Calculated properties

formation of Mo(PF3)3* and PF3* from Mo(PF3)4* on (10-11)-oriented hexagonal MoSi2 with a terminating Si layer
functional: harmonic transition-state theory on r2SCAN+rVV10//rev-vdW-DF2
remark: the same calculation in rev-vdW-DF2 missed its lab check on barriers
log10 of the rate constant of the forward reaction in s⁻¹ at 200 °C: 5.7
log10 of the rate constant of the forward reaction in s⁻¹ at 300 °C: 6.9
log10 of the rate constant of the forward reaction in s⁻¹ at 400 °C: 7.8
log10 of the reverse reaction rate per site in s⁻¹ at unit coverages and 300 °C: -6.5

O at the coincidence interface of Mo(110) with Al-terminated α-Al2O3(0001), one solute atom per 0.77 nm², matched at 11:4 surface cells, rotated by 7.1°, Al2O3 strained by 2.4% and -3.9%
functional: r²SCAN
remark: this method missed its lab check; an idealized interface, with no sites tried inside the Al2O3; the cell's two interfaces act on each other across the thin layer
ΔW_sep per solute atom (Rice-Wang), solute on the Mo fracture surface, negative for embrittlement: 0.39 eV
areal change in interface separation energy caused by the solute, solute left on the Mo surface: 0.08 J/m²

the reaction Ni(CO)* → Ni* + CO* on Ni(111)
functional: harmonic transition-state theory on optB88-vdW//rev-vdW-DF2
remark: the same calculation in rev-vdW-DF2 missed its lab check on barriers; the saddle has no imaginary mode on a rigid slab
log10 of the rate constant of the forward reaction in s⁻¹ at 200 °C: 12.0
log10 of the rate constant of the forward reaction in s⁻¹ at 300 °C: 12.1
log10 of the rate constant of the forward reaction in s⁻¹ at 400 °C: 12.2
log10 of the reverse reaction rate per site in s⁻¹ at unit coverages and 300 °C: 11.3

the gas-phase dissociation CoCl(CO)2⁺ → Co(CO)2⁺ + Cl
functional: ωB97M-V//ωB97X-D3(BJ)
remark: not checked against measurements
E_diss at 0 K: 2.16 eV

amorphous hydrogenated silicon carbide (a-SiC:H) containing 42 at.% hydrogen (Si40C44H60 model), reaction Si-H + NH3 → Si-NH2 + H2 of one molecule with one Si-H bond, at one 1.5 Å bond picked for a low product, with the attacked Si bonded to 1 H and 3 C, and the leaving H to 1 Si
functional: r2SCAN on r2SCAN+rVV10 geometries
remark: barely checked against measurements; the glass is a bond-switching model; other bonds change too; probably about 0.2 eV too low, to judge by coupled cluster on molecules; includes the molecule's move from another atom, where it may react more easily
E_act with respect to the molecule's most favorable state next to the bond: 1.11 eV

inward diffusion of B at the Ru(0001) surface, 1.7 B atoms/nm², from its most stable site on the surface to that up to 2.15 Å deep
functional: RPBE + harmonic transition-state theory on rescaled rev-vdW-DF2 geometries and vibrations
remark: not checked against measurements
lg(k/s⁻¹) at 200 °C: -5.1
lg(k/s⁻¹) at 300 °C: -2.0
lg(k/s⁻¹) at 400 °C: 0.2

amorphous InGaZnO_x (In/Ga/Zn molar ratio 1/3/2), In atom (with a share of the trapped electrons; neighbours O at 2.12, 2.15, 2.20 and 2.25 Å; nearest metal Ga at 2.64 Å; 2.21 Å from the defect) at an O vacancy (charge 0; the missing O was bonded to 3 In and 1 Ga; nearest metals Ga at 1.7 Å, In at 2.2 Å, In at 2.5 Å, In at 2.6 Å and Zn at 3.1 Å)
functional: HSE06 ΔSCF on r2SCAN geometries
remark: not checked against measurements; a learned potential made the glass
ΔE_B(In 3d) with respect to the pristine-film In average: -0.43 eV

amorphous SiO2 bearing 4.1 silicon-bound CH3 groups per square nanometer, Hf atom (in a molecule with no bond to the surface; bonded to 4 N) of intact adsorbed Hf(NEtMe)4, coverage 0.69 per nm²
functional: r2SCAN on r2SCAN+rVV10 geometries
remark: one small patch, and a learned potential made the glass
Hf Bader charge (ground state): 2.32 e
final-state Bader charge of Hf, including the core-hole charge: 2.30 e
core-hole-induced increase in the adsorbate's Bader electron count (overestimates CT): 0.05

amorphous InGaZnO_x (In/Ga/Zn molar ratio 2/1/3), O atom (bonded to 1 In and 3 Zn at 1.90 to 2.50 Å), defect-free, quenched sample 1
functional: r²SCAN
remark: such values missed their lab check; a learned potential made the glass
C_Q (e²qQ/h) of ¹⁷O: 3.00 MHz
quadrupole asymmetry parameter η: 0.48

W [Im-3m, No. 229], Rh on a lattice site (RhW)
functional: PBEsol + defect scattering theory
dilute-limit defect resistivity per at.%: 8.74 μΩ cm per at.%

Cd dissolved interstitially in a-SiCN:H with 39% H, Fermi level at mid-gap
functional: HSE06 on r2SCAN geometries
remark: not checked against measurements; the glass is a bond-switching model; no lower charge was tried
most stable charge state: 0.00 e

gaseous [B(NHMe)3]2
functional: PBE0-D3(BJ)
shortest B-N bond length (center to ligand): 1.427 Å
longest B–N distance from central atom to ligand: 1.437 Å
central B atomic charge from intrinsic atomic orbitals: 0.40 e
QTAIM atomic charge q(B) at the central atom: 2.25 e
central atom–central atom distance: 3.678 Å